Simulation summary

formula; symmetry; system; method; remark; result
α-cristobalite SiO2(101) slab with 4.9 single Si–OH groups per square nanometer of surface; -; "reaction Mg-O-H* + SiMe3(NMe2) → Mg-O-SiMe3* + HNMe2 (next cycle's ligand exchange; following O-H* + MgCp2 → O-Mg(C5H5)* + CpH and then O-Mg(C5H5)* + H2O → O-Mg(OH)* + CpH; the grafted Mg is bonded to two O and one OH of the surface), 1.63 nm² cell"; rev-vdW-DF2//r²SCAN+rVV10; "not checked against measurements; other bonds change too; the reference surface relaxed to a lower form; the starting fragment isn't quite the equation's"; "E(separated products) − E(separated reactants) -0.64 eV; reaction energy ΔEr before product desorption, referenced to the separated reactants -1.60 eV; volatile by-product desorption energy 0.95 eV"
diamond cubic silicon; Fd-3m, cubic; nearest-neighbor Ni_i–In_Si pair, charge 0, spin 1/2, about Cs symmetry, nucleus: Si with 4 Si at 2.33 to 2.45 Å and 1 Ni at 2.37 Å, 2.37 Å from the atom with the most spin, mean of 2 alike; r²SCAN on HSE06 geometries; the isotropic part lacks core polarization; "isotropic part of the ²⁹Si hyperfine tensor 11.6 MHz; ²⁹Si anisotropic hyperfine parameter b (with A∥ = a + 2b) 1.18 MHz"
indium zinc oxide (amorphous, 1 In per 5 Zn); -; "In atom (bonded to 5 O; 2.67 Å from the defect) at interstitial H (charge +1; as a hydroxyl; nearest metals Zn at 2.4 Å, Zn at 2.4 Å, Zn at 2.5 Å, Zn at 2.6 Å and Zn at 2.7 Å)"; DFT (r2SCAN); "such values missed their lab check, which had only other elements; a learned potential made the glass; includes a lasting rearrangement of the glass"; "QCC C_Q for In-115 187 MHz; asymmetry parameter of the nuclear quadrupole interaction 0.05"
Si–C cleavage reaction Si(OSiH3)(OH)2–CH3 + F⁻ + NH4⁺ in water (cluster model of low-k OSG); -; 3 further explicit waters, etchant at 1 mol/L, its parts already together, associative path; ωB97M-V/SMD//B3LYP-D4; this method missed its lab check; "gas-phase electronic energy component of the Gibbs free energy of activation at 25 °C 71.9 kJ/mol; solvation part of ΔG_act (continuum model, T = 25 °C) 33.8 kJ/mol; ΔZPVE term in ΔG‡ (25 °C) 2.2 kJ/mol; thermal enthalpy contribution to ΔG‡ at 25 °C -2.1 kJ/mol; activation entropy term −TΔS‡ at 25 °C 58.6 kJ/mol"
polar orthorhombic (Pca21) HfO2 with Y on 6.25% of the cation sites and Nb on 6.25% of the cation sites; -; (001) film at -2% biaxial strain, one quasi-random Hf28Y2Nb2O64 cell, uniform polarization reversal with the polar and spacer layers swapping roles; HSE06 on r²SCAN+rVV10 geometries; not checked against measurements; polarisation switching barrier 66.3 meV per formula unit
zincblende Si0.5Ge0.5; F-43m, cubic; Nb_Si, an ordered alloy, charge -1, spin 1, about Td symmetry, nucleus: Si with 4 Ge at 2.40 Å, 6.79 Å from the atom with the most spin, mean of 12 alike, the lower in isotropic coupling's size of 2 such; PBEsol on HSE06 geometries; the isotropic part lacks core polarization; "isotropic part of the ²⁹Si hyperfine tensor -1.56 MHz; ²⁹Si anisotropic hyperfine parameter b (with A∥ = a + 2b) -0.04 MHz"
carbon (C); Fd-3m, cubic; V_C at the 90° perfect (Lomer) dislocation, Burgers vector 1/2⟨110⟩, line along ⟨110⟩, glide plane (001), core structure: 5/7 ring, one defect per 10.1 Å of line; DFT (r2SCAN); the crystal between the cell's cores is strongly sheared; "distance of the lowest-energy site from the dislocation core centre, charge state -1 1.6 Å; excess Voronoi volume of its most stable site in the clean dislocation core, for charge state -1 29.4 %"
nitrogen-doped SiGe (F-43m) with a dopant concentration of 2.2×10²⁰ atoms/cm³ (0.926% of the germanium replaced); -; ordered alloy, periodic array of neutral dopants, at the undoped r2SCAN lattice, site symmetry 3m, no spin-orbit coupling; DFT (r2SCAN); "not checked against measurements; other states lie between the host-like edges"; computed Δ(EC − EV) on doping for the host-like band edges 0.002 eV
monoclinic HfO2(010) between W(110) electrodes; -; "W atom (bonded to 1 O at 2.17 Å and 10 W at 2.71 to 3.22 Å; bonded to the added O; 2.2 Å into the electrode from the electrode's outer plane) at interstitial O (2.5 Å into the electrode from the electrode's outer plane) in a stack"; PBEsol ΔSCF on r²SCAN geometries; "atoms' shifts narrowly missed their lab check; one small model of the interface"; "Fermi-level-referenced W 4f7/2 binding energy (calibrated with one measured line) 31.42 eV; W 4f core-level shift relative to the mean binding energy inside the defect-free electrode 0.33 eV; W 4f initial-state shift with respect to the average binding energy in the electrode interior of the defect-free stack 0.41 eV; total minus initial-state W 4f core-level shift, both measured from the mean line inside the electrode in the defect-free model -0.08 eV"
first transition state in the aqueous cleavage of the Si-As bond of SiH2(OH)-AsH2 (a cluster model of arsenic-doped silicon) by OH⁻ with N(CH3)4⁺; -; "3 further explicit waters, etchant at 1 mol/L, its parts already together, associative path; at this point: Si-O forms and H transfer"; B3LYP-D4/C-PCM; -; "Si–As distance to the leaving group 2.403 Å; magnitude of the imaginary frequency ν‡ 444 1/cm; silicon–oxygen separation along the forming bond 2.131 Å; angle between the incoming and leaving groups at the reaction center 85 degrees"
the reactant complex of the gas-phase silylation RhCl3 + Si2Cl6 → Rh(SiCl3)Cl2 + SiCl4; -; singlet; ωB97X-D3(BJ); -; "scissile Rh–Cl bond distance 2.21 Å; Mayer bond order (MBO) of the Rh–Cl bond cleaved during the reaction 0.94; length of the silicon–silicon bond that breaks during the reaction 2.33 Å; Mayer bond order of the Si-Si bond cleaved in the reaction 0.90; d(Rh–Si) for the bond formed by the reaction 3.57 Å; Mayer bond order for the rhodium–silicon bond established in the course of the reaction 0.00"
ordered AlSb0.75As0.25; P-43m, cubic; Mn_Al, an ordered alloy; hybrid DFT (HSE06); "not converged with the cell's size; this method missed its lab check on levels"; free-to-bound emission linewidth at 300 K (electron capture in charge state 0) 0.22 eV